* gaseous B(SiMe3)Cl2, name: dichloro(trimethylsilyl)borane: ωB97M-V//ωB97X-D3(BJ) B 2p weight in the excess-electron MO of the relaxed anion 56 %, Cl 3p weight in the excess-electron MO of the relaxed anion 17 %, weight of the relaxed anion's excess-electron orbital outside the span of the occupied free-atom shells 14 %, root-mean-square orbital radius r_rms of the excess electron (relaxed anion) 1.9 Å
* gaseous B(SiH3)Cl2, name: dichloro(silyl)borane: ωB97M-V//ωB97X-D3(BJ) B 2p weight in the excess-electron MO of the relaxed anion 52 %, Cl 3p weight in the excess-electron MO of the relaxed anion 17 %, H 1s weight in the excess-electron MO of the relaxed anion 8 %, weight of the relaxed anion's excess-electron orbital outside the span of the occupied free-atom shells 17 %, root-mean-square orbital radius r_rms of the excess electron (relaxed anion) 1.9 Å
* gaseous BMe(OiPr), name: isopropoxo(methyl)boron: ωB97M-V//ωB97X-D3(BJ) B 2p weight in the excess-electron MO of the relaxed anion 42 %, B 2s weight in the excess-electron MO of the relaxed anion 26 %, H 1s weight in the excess-electron MO of the relaxed anion 7 %, weight of the relaxed anion's excess-electron orbital outside the span of the occupied free-atom shells 15 %, root-mean-square orbital radius r_rms of the excess electron (relaxed anion) 2.0 Å
* gaseous B(CF3), name: (trifluoromethyl)boron: ωB97M-V//ωB97X-D3(BJ) B 2p weight in the excess-electron MO of the relaxed anion 83 %, C 2p weight in the excess-electron MO of the relaxed anion 7 %, F 2p weight in the excess-electron MO of the relaxed anion 5 %, root-mean-square orbital radius r_rms of the excess electron (relaxed anion) 1.8 Å